Simulation summary

Crystal & Space group & Functional & Magnetic moment [μB per atom] \\
\hline
tetragonal Zn$_{2}$PdO$_{4}$ & P4$_{1}$22, No. 91 & HSE06 & 0.00 \\
Mn3FeZnAl3 & P4mm & r²SCAN & 0.00 \\
orthorhombic Mn$_{3}$Fe$_{2}$Ge$_{2}$Si & Ibam, No. 72 & r²SCAN & 1.63 \\
orthorhombic Hg$_{2}$Ta$_{2}$O$_{7}$ & Imma, No. 74 & r²SCAN & 0.00 \\
Sc3Nb2Si3 & P63/mcm & GGA-PBEsol & 0.00 \\
Sr2CeRuO6 & P21/c & r²SCAN & 0.00 \\
rhombohedral Ba$_{3}$As$_{2}$S$_{6}$ & R3c, No. 161 & optB86b-vdW & 0.00 \\
Ca2BeSb2 & I-42d & r2SCANh & 0.00 \\
trigonal Ti$_{4}$C$_{3}$Sb$_{2}$ & P$\bar{3}$m1, No. 164 & r²SCAN & 0.00 \\
monoclinic Rb$_{3}$TlCu$_{2}$Nb$_{2}$O$_{2}$Te$_{6}$ & P2$_{1}$, No. 4 & HSEsol & 0.00 \\
rhombohedral CuZn$_{2}$AlSi$_{2}$O$_{8}$ & R3, No. 146 & HSE06 & 0.00 \\
hexagonal ZrPt$_{3}$ & P6$_{3}$/mmc, No. 194 & r²SCAN & 0.00 \\